DFT results

HSE06 with spin–orbit coupling predicts that holes in RhF3 (space group R-3c) has a Seebeck coefficient at 300 K (doping 1e+18 per cm³) of 714 μV/K, a Seebeck coefficient at 300 K (doping 1e+19 per cm³) of 517 μV/K, a Seebeck coefficient at 300 K (doping 1e+20 per cm³) of 328 μV/K and a Seebeck coefficient at 300 K (doping 1e+21 per cm³) of 185 μV/K.
HSE06 with spin–orbit coupling predicts that hole carriers in BaPtGe (space group P2₁3, #198) has a Seebeck coefficient at 300 K (doping 1e+18 per cm³) of 6 μV/K, a Seebeck coefficient at 300 K (doping 1e+19 per cm³) of 6 μV/K, a Seebeck coefficient at 300 K (doping 1e+20 per cm³) of 6 μV/K and a Seebeck coefficient at 300 K (doping 1e+21 per cm³) of 6 μV/K.